AgAlTiSe4 (space group I-4); SevenNet-l3i5+D3(BJ) (machine-learned potential); volume per atom: 25.1 Å^3/atom